DFT results

At the DD-PBE0 on HSE06 geometries level, a Li_Ga-Va_O pair in β-Ga2O3 (space group No. 12) (charge +1, spin 1/2, on the Ga site with 4 O at a mean 1.84 Å and the O site with 3 Ga at a mean 1.91 Å, about C1 symmetry, nucleus: Ga with 4 O at 1.83 to 1.89 Å, 1.89 Å from the atom with the most spin) (remark: the sign means little, as η is near 1) shows a quadrupole coupling eQVzz/h of ⁶⁹Ga of -24.3 MHz.

According to HSE06, a Li_Ga-O_N pair in GaN (charge +1, spin 1, about C1 symmetry, nucleus: Ga with 4 N at 1.93 to 1.95 Å, 1.95 Å from the atom with the most spin, the highest in isotropic coupling's size of 3 such) has a quadrupole coupling eQVzz/h of ⁶⁹Ga of 13.8 MHz, a field-gradient asymmetry η of 0.09, a net spin on the atom (in its Voronoi cell) of -0.004 electrons, a net s spin on the atom (in its PAW sphere) of -0.006 electrons, a net p spin on the atom (in its PAW sphere) of -0.008 electrons and a net d spin on the atom (in its PAW sphere) of 0.010 electrons.